Simulation summary

crystal, space group, system, method, remark, result
L12 Cu3Au, Pm-3m, -, HSE06, doubtful, average band velocity magnitude at EF 11.62 10⁵ m/s
Ti3MoSi2, Fmm2, -, r2SCAN, -, "near-Fermi-level density of states (DOS, window half-width ≈ 0.2 eV) 0.729 states/eV per atom"
TaNb2Cr2N5, Imm2, at 15 GPa, r2SCAN, -, cell parameter a 2.997 Å; lattice constant b 4.217 Å; unit-cell edge length c 15.22 Å; theoretical density 9.340 g/cm^3; mean nearest-neighbour (NN) spacing 2.092 Å; shortest center-to-vertex distance in the Cr coordination polyhedron 2.062 Å
AuInS2, P42/m, +1% biaxial strain in the (001) plane, LAK, -, electron effective mass 1.22 mₑ
RhNiAl, P3m1, -, HSE06, -, "near-Fermi-level density of states (DOS, window half-width ≈ 0.2 eV) 0.366 states/eV per atom; near-EF spin polarization 2.02 %; largest atomic spin magnetic moment 1.250 Bohr magnetons"
Na4HgP2, R-3m, "+1.5% uniaxial strain along [0001], other dimensions held", PBEsol, -, electron effective mass 0.21 mₑ
C2I4O2Pt2, C2/c, (001)-plane biaxial strain: -2.25%, rVV10, -, E_strained − E_unstrained 1.032 meV/atom; average in-plane stress (σxx + σyy)/2 (tensile > 0) -0.246 GPa
Cs2MnF4, I4/mmm, -, LDA, doubtful: it includes the strain energy of another functional's geometry, ΔHf -2.8 eV/atom
SrScS2, R-3m, -, HSE12s, -, calculated band gap Eg 0.0 eV
SrCa4Ag5, P4/mmm, -, PBEsol, -, volume per atom 25 Å^3/atom
Pb3CdTe4, R-3m, -, GW (G0W0@r2SCAN), -, calculated smallest valence-to-conduction band gap at the same k-point 1.253 eV
Zn2Sc2S2Se3, P-3m1, -, HSE06+D3(BJ), -, ΔHf -1.2 eV/atom